With HSE06, we obtain for RbAlBiH in R3m an E_form of -0.32 eV per atom.